Simulation summary

| compound | system | functional | remark | result |
|---|---|---|---|---|
| β-Si3N4(0001) with 6.0 OH and 6.0 NH per nm², carrying the product of O-H* + MoOF4 → O-MoOF3* + HF | reaction MoOF3* + H2 → MoHF3(OH)*, 1.50 nm² cell | rev-vdW-DF2//r2SCAN+rVV10 | not checked against measurements; the precursor's own reaction is doubtful; the slab has a lower form | activation barrier (from the adsorbed state) 2.15 eV; transition-state energy (relative to the separated reactants) 2.05 eV; reaction energy (from the separated reactants to the adsorbed products, with the surface annealed) 1.10 eV |
| bare InP (001) slab with a mixed-dimer 2×4 reconstruction | reaction CBr4(g) → CBr3* + Br* (dissociative adsorption; CBr3 goes to the In atom and Br to the P atom) at the two atoms of one dimer (bare In and bare P), 2.77 nm² cell | HSE06-D3(BJ)//r2SCAN+rVV10 | r2SCAN+rVV10 missed its lab check on barriers | activation barrier (from the adsorbed state) 0.79 eV; transition-state energy (relative to the separated reactants) -0.04 eV; reverse barrier 1.50 eV |
| a-Al2O3 slab with 7.2 surface OH per nm² | reaction OH* + APTES → C9H22NO3Si* + H2O (APTES = (3-aminopropyl)triethoxysilane), 1.11 nm² cell | optB88-vdW//r2SCAN+rVV10 | r2SCAN+rVV10 missed its lab check on barriers; a lower path may exist; crowded by its periodic images; one patch of a glass that a learned potential made; the slab has a lower form | activation barrier (from the adsorbed state) 1.63 eV; transition-state energy (relative to the separated reactants) -0.86 eV |
| (100)-oriented β-ZrF4 surface | ligand transfer F* + GeCl4 → Cl* + GeFCl3, which hands Cl to a top Zr atom (originally bonded to 6 F), 1.54 nm² cell | HSE06-D3(BJ)//r2SCAN+rVV10 | r2SCAN+rVV10 missed its lab check on barriers | activation barrier (from the adsorbed state) 0.74 eV; transition-state energy (relative to the separated reactants) 0.16 eV; reverse barrier (from the adsorbed products) 0.43 eV; overall barrier (largest rise from any state to a later one, desorption included) 0.93 eV |
| 2×1-reconstructed Si(001), otherwise Br-terminated | reaction SiH3CH3(g) → SiH2CH3* + H* (dissociative adsorption) at the two atoms of one dimer (bare Si and bare Si), 2.36 nm² cell | HSE06-D3(BJ)//r2SCAN+rVV10 with a CCSD(T) cluster correction | r2SCAN+rVV10 missed its lab check on barriers | activation barrier (from the adsorbed state) 0.39 eV; transition-state energy (relative to the separated reactants) -0.37 eV; reverse barrier 2.11 eV |
| otherwise adsorbate-free Si(001)-(2×1) capped by one monolayer of Ge | reaction GeH2* → GeH* + H* (decomposition of an adsorbed fragment; the group's H moves to a surface Ge atom that is bonded to its site) bridging neighbouring atoms of two dimers in one row (Ge and Ge), 2.36 nm² cell | r2SCAN+rVV10 | this method missed its lab check on barriers; a lower path may exist; the reference surface relaxed to a lower form | activation barrier 1.02 eV; reverse barrier 1.01 eV |
| α-cristobalite SiO2(101) slab terminated by 4.9 single Si–OH groups per nm² of surface | etch step (*O)3Si(SH) + HF(g) + H2O(g) → (*O)2SiF(SH) + *OH + H2O(g) (HF breaking the Si-O back bond, with H2O as the proton's relay), 1.63 nm² cell | HSE06-D3(BJ)//r2SCAN+rVV10 with a CCSD(T) cluster correction | r2SCAN+rVV10 missed its lab check on barriers | activation barrier (from the adsorbed state) 1.48 eV; transition-state energy (relative to the separated reactants) 0.29 eV; reverse barrier (from the adsorbed products) 0.23 eV |
| a-HfO2 slab with 6.7 surface OH per nm² | reaction MoCl5 → MoCl4* + Cl* at a full inhibitor layer of ethanol (bound by EtOH + OH* → C2H5O* + H2O; 5.9 per nm²), less one molecule per cell,, 1.19 nm² cell | r2SCAN+rVV10 | not checked against measurements; its electronic state is in doubt; one patch of a glass that a learned potential made | activation barrier (from the adsorbed state) 1.76 eV |
| clean GaAs(001)-c(4×4)α | reaction SiH4(g) → SiH3* + H* (dissociative adsorption; SiH3 goes to the As atom and H to the Ga atom) at the two atoms of one dimer (bare Ga and bare As), the dimer is the middle one of its block, 1.28 nm² cell | rev-vdW-DF2//r2SCAN+rVV10 | r2SCAN+rVV10 missed its lab check on barriers | activation barrier (from the adsorbed state) 1.09 eV; transition-state energy (relative to the separated reactants) 0.82 eV; reverse barrier 1.16 eV; overall barrier (largest rise from any state to a later one) 1.09 eV |
| Ru(0001) + (2×2)-O_hcp at θ = 1/4 | reaction Ru(tmm)(CO)3 → C7H5O3Ru* + H* (by C-H scission, on the surface's metal atoms; Ru(tmm)(CO)3 = tricarbonyl(trimethylenemethane)ruthenium), 1.01 nm² cell | rev-vdW-DF2//r2SCAN+rVV10 | r2SCAN+rVV10 missed its lab check on barriers | activation barrier (from the adsorbed state) 1.15 eV; transition-state energy (relative to the separated reactants) -1.64 eV |
| bare TiN(100) | reaction Ru(C6H6)(chd) → Ru(chd)* + C6H6* (and then C6H6 leaves to the gas; Ru(C6H6)(chd) = (benzene)(1,3-cyclohexadiene)ruthenium), 1.16 nm² cell | r2SCAN+rVV10 | this method missed its lab check on barriers; a higher saddle may lie on the way; the adsorbed molecule has a nearly broken bond | activation barrier (from the adsorbed state) 0.23 eV |
| OH-functionalized amorphous InGaZnO4 (6.9 groups/nm²) | reaction O-H* + SiCl4 → O-SiCl3* + HCl (first ligand exchange), 1.16 nm² cell | RPBE//r2SCAN+rVV10 | r2SCAN+rVV10 missed its lab check on barriers; a higher saddle may lie on the way; one patch of a glass that a learned potential made | activation barrier (from the adsorbed state) -0.55 eV; transition-state energy (relative to the separated reactants) 0.49 eV; reverse barrier (from the adsorbed products) 0.59 eV; overall barrier (largest rise from any state to a later one, desorption included) 1.04 eV |
| amorphous-phase GeS2 | reaction Ge-S + H2O → Ge-OH + H-S of one molecule with one Ge-S bond, at one 2.23 Å bond picked as typical, with the attacked Ge bonded to 4 S, and the leaving S to 2 Ge at an angle of 109° to the bond | PBE0-D3(BJ) on r2SCAN+rVV10 geometries | barely checked against measurements; a learned potential made the glass; other bonds change too; probably about 0.2 eV too low, to judge by coupled cluster on molecules; includes the molecule's move from another atom, where it may react more easily | activation barrier (from the molecule's lowest state beside the bond) 1.13 eV |
| mono-Cl-terminated Ge(100)-(2×1) (one Cl bonded to each dimer atom) | etch step (*Ge)2GeCl2 + HCl(g) → (*Ge)GeCl3 + *GeH (HCl breaking the Ge-Ge back bond; once the site has reacted with 1 Cl2), 1.28 nm² cell | RPBE//r2SCAN+rVV10 | r2SCAN+rVV10 missed its lab check on barriers; a lower path may exist; includes the strain of a crowded layer | activation barrier (from the adsorbed state) 1.11 eV; transition-state energy (relative to the separated reactants) 1.18 eV; reverse barrier 1.04 eV; overall barrier (largest rise from any state to a later one) 1.18 eV |
| clean GaN(11-20) surface | reaction Zn (adatom) + Ga (top layer) → Zn (top layer) + Ga (adatom) (an adatom's exchange into the top layer), 1.14 nm² cell | HSE06-D3(BJ)//r2SCAN+rVV10 | not checked against measurements | activation barrier 1.96 eV; reverse barrier 1.65 eV |